Calculated properties

intermetallic Ca2LaAl9 (space group #12), neutral interstitial La (La_i), calculated in a cell of 36 atoms
functional: r²SCAN
mean density of states in a window of roughly ±0.4 eV centred on EF: 0.410 states/eV per atom